Calculated properties

| formula | space group | functional | result |
|---|---|---|---|
| Y(NH3)(BH4)3 | Cmc2_1 | r²SCAN+rVV10 | electron mass (along a) 0.55 m_e; electron mass (along b) 0.77 m_e; electron mass (along c) 16 m_e |
| MgNiSiO4 | Pnma | r²SCAN+U | electron mass (along b) 3.1 m_e; electron mass (along a) 25 m_e |